First-principles data

r2SCAN run on VNb₆Ti [Cmmm, no. 65] finished: worst-axis resistivity scaling figure of merit ρ0 × λ = 8.90 ×10⁻¹⁶ Ω m², spin polarization of the current = -12 %
r2SCAN run on PdAgAsO₆ [P3̄1c, no. 163] finished: m* of holes parallel to the (001) plane = 2.3 m₀, hole effective mass along [001] = 2.1 m₀
r2SCAN run on SnTaRu₂ [I4/mmm, no. 139] finished: mean ε2 over 800–2500 nm (interband only, no Drude term) = 12
r2SCAN+rVV10 run on Zn₃Sb₂(NH₃)₁₂S₈·2NH₃ [P1̄, no. 2] finished: ΔE_hull = 0.0 meV/atom, atomization energy per atom = 3.33 eV per atom, crystallographic density Dx = 2.07 g/cm^3, ΔHf (incl. SOC) = -0.425 eV per atom
r2SCAN+rVV10 shifted to the HSE06 gap run on Y₂RbCsS₄ [P6̄m2, no. 187] finished: refractive index n (λ → ∞) = 2.15, optical permittivity ε_opt = 4.61, refractive index at a wavelength of 589 nm = 2.24, Δn (long-wavelength limit) = 0.058, birefringence at 589 nm = 0.072, Abbe number Vd = 16
r2SCAN+rVV10 shifted to the HSE06 gap run on Y2SiCl2 [P-3m1] finished: refractive index at 589 nm (E ⊥ c) = 1.27, nc(589 nm) = 3.12
HSE06 run on Na₂Cu₂P₂O₇F₂ [C2/c, no. 15] finished: theoretical minimum direct energy gap = 4.47 eV
r2SCAN+rVV10 run on CsCeCuS3 [Cmcm] finished: single-crystal elastic constant C44 = 14.7 GPa, single-crystal elastic constant C55 = 28.3 GPa, single-crystal elastic constant C66 = 20.3 GPa
r2SCAN run on V₂B [I4/mcm, no. 140] finished: bulk elastic modulus = 255 GPa
r2SCAN run on Fe₄WSc [F4̄3m, no. 216] finished: R(450 nm) = 57 %, R(550 nm) = 62 %, R(633 nm) = 63 %, R(650 nm) = 63 %
r2SCAN+rVV10 run on ScY₂Te₄ [C2/m, no. 12] finished: Vzz at the Y nucleus = -2.60 ×10²¹ V/m², ηQ(Y) = 0.01, Vzz at the Sc nucleus = -2.72 ×10²¹ V/m², ηQ(Sc) = 0.52, absolute value of the nuclear quadrupole coupling constant of scandium = 14.5 MHz, highest NQR transition frequency for Sc = 3.01 MHz
r2SCAN run on ReLuBa₂O₆ [Fm3̄m, no. 225] finished: average Bader charge of Ba = 1.58 e, average Bader charge of Lu = 2.15 e, average Bader charge of Re = 2.56 e, average Bader charge of O = -1.31 e
r2SCAN run on RbNiPu2S4 [Cmcm] finished: number of electrons in occupied 4p states per Rb atom = 6.0, band center ε_4p − EF of occupied Rb states = -11.44 eV, number of electrons in occupied 3d states per Ni atom = 8.7, band center ε_3d − EF of occupied Ni states = -1.83 eV, number of electrons in occupied 6d states per Pu atom = 2.1, number of electrons in occupied 5f states per Pu atom = 5.3
r2SCAN+rVV10 shifted to the HSE06 gap run on Nd2Br3 [C2/m] finished: 589 nm refractive index along an indicatrix axis inclined at 54° to a = 2.30, n (λ = 589 nm, E at 27° to c) = 2.53, RI at 589 nm (along b) = 3.76
r2SCAN+U run on Ca2MnHfO6 [P21/c] finished: θCW = -33 K
r2SCAN+rVV10 shifted to the HSE06 gap run on CH8AsN3O4 [P21/c] finished: lowest photon energy with direct absorption coefficient α_dir ≥ 1 μm⁻¹ = 6.39 eV, theoretical absorption edge offset above Eg = 0.65 eV, lowest photon energy with direct absorption coefficient α_dir ≥ 10 μm⁻¹ = 7.21 eV, absorption coefficient at 589 nm from direct transitions = 0.00 per μm, η_max of an ideal 0.5 μm thick solar cell (direct transitions only) = 0.0 %
r2SCAN run on SnAg₂Ba [R3̄m, no. 166] finished: avg. Bader vol. (Ba) = 30.2 Å3, avg. Bader vol. (Ag) = 25.6 Å3, avg. Bader vol. (Sn) = 33.0 Å3
r2SCAN run on Ti2Ni9Pt [P4/mmm] finished: ΔEf = -0.29 eV per atom
r2SCAN+rVV10 run on TaEuCsS₄ [P2₁/m, no. 11] finished: local magnetic moment on Eu = 6.79 Bohr magnetons, local magnetic moment on Ta = 0.04 Bohr magnetons
r2SCAN run on Sn₂Ga₂Ca₃ [Immm, no. 71] finished: CIELAB lightness = 74, a* = 0.00, b* coordinate in CIELAB colour space = -4, chroma C* = 4
r2SCAN run on Ti4NbMn [C2/m] finished: absolute value of the nuclear quadrupole coupling constant of manganese = 22.7 MHz, highest NQR transition frequency for Mn = 6.82 MHz
r2SCAN run on K3ReH6 [Fm-3m] finished: ΔEf = -0.14 eV per atom
r2SCAN+rVV10 run on Cs3Pm2TbSe6 [C2/m] finished: atomic volume = 33.1 A^3/atom
r2SCAN run on CuAg₅Se₄ [Immm, no. 71] finished: plasma energy = 3.68 eV, square root of the mean-square Fermi velocity = 5.00 ×10⁵ m/s, resistivity–mean free path product (ρλ) = 20.5 ×10⁻¹⁶ Ω m², smallest intraband plasma frequency = 2.52 eV, ωp,max = 4.51 eV, ρ × λ (best axis) = 15.0 ×10⁻¹⁶ Ω m²